{"formula": "CoCuNi", "sg": "P3m1", "xc": "PBEsol", "lattice parameter a [Å]": 2.463, "c [Å]": 6.101}
{"formula": "CIn2O(11-20) surface", "sg": "R3m", "case": "9.2 Å film", "xc": "PBEsol", "remark": "doubtful: it includes the strain energy of another functional's geometry", "surface energy σ [J m⁻²]": 1.00}
{"formula": "hexagonal diamond Si", "sg": "P63/mmc", "case": "Sb substituting for Si, under -1.5% of biaxial strain in the (0001) plane, 1 in 36", "xc": "GFN1-xTB (tight binding)", "calculated HOMO-LUMO gap [eV]": 0.000}
{"formula": "CuGaSSe(010) surface", "sg": "Cc", "case": "11.5 Å film", "xc": "PBEsol", "mean nearest-neighbour (NN) spacing [Å]": 2.279, "slab thickness between the outermost nuclei [Å]": 10.21, "shortest interatomic distance d_min [Å]": 2.180}
{"formula": "SnGeS2", "sg": "Cm", "case": "(010) surface, 7.8 Å film", "xc": "LDA", "surface energy σ [J m⁻²]": 0.35}
{"formula": "S2Si", "sg": "P4_2/nmc", "case": "two-dimensional crystal, 1 layer", "xc": "HSE06@PBE", "E_vac − E_VBM [eV]": 6.25}
{"formula": "SnGeTe2Se2", "case": "sheet", "xc": "PBEsol", "mean nearest-neighbour (NN) spacing [Å]": 2.684, "geometric thickness (center to center of the outermost atoms) [Å]": 3.654, "lattice parameter a [Å]": 3.736, "b-axis length [Å]": 6.699, "mean bond length at the Se site for 3-fold coordination [Å]": 2.647, "mean bond length at the Te site for 3-fold coordination [Å]": 2.859}
{"formula": "Ta3Nb4VC8", "sg": "Cm", "xc": "MACE-MPA-0 (machine-learned potential)", "E_form [eV per atom]": -0.21}
{"formula": "ordered In0.25Al0.5Ga0.25As0.75Sb0.25(010) surface", "sg": "Cm", "case": "8.3 Å film", "xc": "PBEsol", "calculated direct gap Eg,dir [eV]": 1.322}
{"formula": "ordered CdS0.5Se0.5", "sg": "P3m1", "xc": "PET-OMAD-S (machine-learned potential)", "volume per atom [Å³/atom]": 26.4}
{"formula": "LuNi2B2C", "sg": "I4/mmm", "case": "Cu substituting for Ni, 25% Cu", "xc": "PBE", "lattice parameter a [Å]": 3.472, "c [Å]": 10.72, "average distance from the dopant site to its 4 nearest neighbors [Å]": 2.166, "ΔV_atom/V_atom [%]": 1.638}
{"formula": "InLiN4NbTa", "sg": "F222", "xc": "SevenNet-0 (machine-learned potential)", "volume per atom [Å³/atom]": 11.0}
{"formula": "antifluorite Na2S(111) surface", "case": "7.5 Å film", "xc": "HSE03", "electron affinity χ [eV]": 1.47}
{"formula": "ordered Pb3Cd0.5Hg0.5SeTe3", "sg": "Imm2", "xc": "r²SCAN", "remark": "doubtful: the gap is so narrow that the bands may be inverted", "average electron effective mass [m0]": 0.20}
{"formula": "ordered In0.5Ga0.5S0.25Se0.75", "sg": "P3m1", "xc": "PBE+D3(BJ)", "lattice parameter a [Å]": 3.848, "c [Å]": 16.30, "mass density [g/cm³]": 5.071, "mean nearest-neighbour (NN) spacing [Å]": 2.541, "mean bond length at the Ga site for 4-fold coordination [Å]": 2.503}
{"formula": "Pb7S8Sb", "sg": "Cm", "case": "close pair", "xc": "r²SCAN", "remark": "doubtful: it includes the strain energy of another functional's geometry", "binding energy Eb of the defect pair (negative for attraction) [eV]": 0.026}
{"formula": "Al2CoCuRu2(100) surface", "sg": "Cmmm", "case": "6.2 Å film", "xc": "MACE-MPA-0 (machine-learned potential)", "surface energy σ [J m⁻²]": 2.20}
{"formula": "Pt2GeSi", "sg": "Pmc21", "xc": "LDA", "lattice parameter a [Å]": 3.638, "b-axis length [Å]": 5.969, "c [Å]": 5.626}
{"formula": "NbSSe", "sg": "P-3m1", "case": "two-dimensional crystal, 2 layers", "xc": "LDA", "electron work function [eV]": 5.93}
{"formula": "YB2C2", "sg": "P4/mbm", "case": "(101) surface, 5.8 Å film", "xc": "PBE", "near-Fermi-level density of states (DOS, window half-width ≈ 0.2 eV) [states/eV per atom]": 0.335}
{"formula": "Co2Fe3Ni", "sg": "Cmmm", "case": "neutral point defect Fe(Co), 24-atom cell", "xc": "PBEsol", "near-Fermi-level density of states (DOS, window half-width ≈ 0.4 eV) [states/eV per atom]": 0.901, "spin polarisation near the Fermi level [%]": -63.14, "net magnetic moment of the simulation cell (spin only) [μ_B]": 50.33, "largest on-site spin moment [μ_B]": 2.790}
{"formula": "PtCuAl2", "sg": "P4/mmm", "case": "neutral Cu-on-Pt antisite, 32-atom cell", "xc": "PBEsol", "average outward breathing displacement of the defect's nearest neighbours [Å]": -0.018, "largest atomic shift in the host crystal [Å]": 0.066}
{"formula": "BCoNi3Y", "sg": "C222", "xc": "PBEsol", "calculated energy band gap [eV]": 0.00}
{"formula": "ZrTiO4", "sg": "P2/c", "xc": "r²SCAN", "volume per atom [Å³/atom]": 12.9}